NaAlGeSe4 (space group I-4) by r2SCAN+rVV10 => ρ 3.94 g/cm³, energy above the lowest-energy combination of other phases 7 meV per atom, E_coh 3.64 eV per atom
RbAuI₂ (space group I4̄2m) by r2SCAN+rVV10 => volume per atom 40 Å3/atom
LiScTiO₄ (space group Imma) by HSE06 hybrid DFT => calculated energy gap 4.2 eV
CrB-type VB (space group Cmcm) by DFT (PBE) => E_form -0.9 eV per atom; vs experiment: formation enthalpy -33.1 kcal/mol, or -0.718 eV/atom (298 K)
ottemannite (tin sesquisulfide) by DFT (PBE) => magnetization M 0.0 μB/atom
Li₃Lu₃As₄ (space group R3̄m) by r2SCAN meta-GGA => bulk elastic modulus 72 GPa
ScAuCd (space group P6̄2m) by r2SCAN meta-GGA => bulk elastic modulus 97 GPa
niobium diphosphide (space group C2/m) by derived from the RPA on formation and cohesion (on PBEsol's orbitals) => ΔE_f per P atom (RPA) -1.15 eV
CsRb₃NaAu₅ (space group P4mm) by r2SCAN meta-GGA => ρ 7.16 g/cm³, E_coh 2.40 eV per atom, N(E_F) 0.064 per eV per atom
RbLiCrO₄ (space group P31c) by r2SCAN+U => ρ 3.02 g/cm³, energy above the lowest-energy combination of other phases -11 meV per atom
LuSbO₄ (space group I4₁md) by r2SCAN meta-GGA => E_form -2.5 eV per atom
disodium oxide (space group P4/nmm) by r2SCAN meta-GGA => magnetization M 0.0 μB/atom